Calculated properties

r²SCAN run on rhombohedral perovskite AlLaO₃, zirconium atom occupying a lanthanum lattice site (Zr_La) (remark: this charge state isn't settled) finished: d_min(Zr–O), q = -1 = 2.23 Å, distance of the Zr atom from the lattice site, charge -1 = 0.70 Å
r²SCAN run on tetragonal SnZn₂O₄ in P4₁22, zirconium atom occupying a tin lattice site (Zr_Sn) (remark: this charge state isn't settled) finished: d_min(Zr–O), q = +1 = 1.99 Å, distance of the Zr atom from the lattice site, charge +1 = 0.17 Å